Computed values

formula	case	theory	remark	result
gas-phase ion-pair formation e⁻ + MeCHO → CH3CO⁺ + H⁻ + e⁻	parent molecule: acetaldehyde	ωB97M-V//ωB97X-D3(BJ)	not checked against measurements	0 K thermochemical threshold energy 9.91 eV
pair of neutral Br and Rb atoms in vacuum	lowest state found, E(AB) − E(A) − E(B)	scalar-relativistic PBE0	not checked against measurements	potential energy of interaction with the atoms 0.7 Å apart 650.4 eV; potential energy of interaction with the atoms 0.8 Å apart 401.8 eV; potential energy of interaction with the atoms 0.9 Å apart 262.6 eV; potential energy of interaction with the atoms 1 Å apart 176.9 eV; potential energy of interaction with the atoms 1.1 Å apart 120.6 eV; potential energy of interaction with the atoms 1.2 Å apart 82.71 eV
gaseous SiH2(CO)	-	PBE0-D3(BJ)	-	permanent dipole moment 0.47 D; energy of the highest-lying occupied molecular orbital -6.84 eV; computed HOMO-LUMO energy gap 5.01 eV; ZPE 58.1 kJ/mol; standard-state entropy at 298 K 271 J/(mol K); harmonic IR peak position of the most intense band 2153 cm⁻¹
amorphous SiO₂ with 4.1×10¹⁴ OH/cm²	reaction C4H10O3P* + H* → BuPO3H2 at a full inhibitor layer of butylphosphonic acid (bound by BuPO3H2 + OH* → PC4H10O3* + H2O; 3.4 per nm²), in-plane cell area 1.45 nm²	r2SCAN+rVV10	one patch of a glass that a learned potential made; the slab has a lower form	atoms-in-molecules (AIM) charge of the reacting Si atom at the transition state 3.32 e; atoms-in-molecules (AIM) charge of the reacting H atom at the transition state 0.67 e
surface reaction cyclo[CH(O)CHCHCHCH](ads) → Cp(ads) + O(ads) on Ir(111)	-	rev-vdW-DF2	-	transition-state O–C bond length for the bond being broken 1.92 Å; imaginary frequency of the transition state (magnitude, rigid slab) 396 cm⁻¹; transition-state net Bader charge of the adsorbate -0.69 e; ΔE_ZPE‡ for the forward reaction -0.06 eV
amorphous Ga-Zn oxide (Ga:Zn = 1:1)	O vacancy holding one H (charge 0; as H on metal; the missing O was bonded to 2 Ga and 1 Zn; nearest metals Ga at 1.8 Å, Ga at 2.0 Å, Zn at 2.4 Å, Ga at 3.6 Å and Ga at 3.7 Å)	HSE06 on r2SCAN geometries	not checked against measurements; a learned potential made the glass; this form is never the stable one in HSE06	rms width of the whole ESR spectrum from In, Ga and H hyperfine coupling 16.4 mT; square root of the second central moment of the full EPR spectrum due to In, Ga and H hyperfine interactions without the nucleus contributing most 6.8 mT; spin-density participation ratio normalised to a cell of about 160 atoms 0.035
Ga dangling bond back-bonded to three N atoms near the HfO₂/GaN(0001) interface	0.7 Å deep in GaN, interface 1, Ga-face (0001) GaN/HfO₂	HISS	one site in one model; the same calculation in HSE06 failed its lab check on Si and SiC	(+1/0) charge transition level above the VBM of GaN 3.35 eV; (0/-1) charge transition level above the VBM of GaN 3.85 eV
a-InGaZnO (In:Ga:Zn = 5:1:6)	O atom (neighbours In at 2.20 Å (which has 5 O), In at 2.21 Å (5 O), In at 2.30 Å (5 O), In at 2.37 Å (5 O); 2.26 Å from the defect) at an O vacancy holding one H (charge +1; as H on metal; the missing O was bonded to 4 In; nearest metals In at 1.9 Å, In at 2.3 Å, In at 2.3 Å, In at 2.4 Å and In at 3.8 Å)	r2SCAN ΔSCF	not checked against measurements; a learned potential made the glass; without the cell's charged background, about 0.2 eV higher per unit of positive charge	XPS chemical shift ΔEb of the O 1s level relative to its mean in the defect-free film 0.21 eV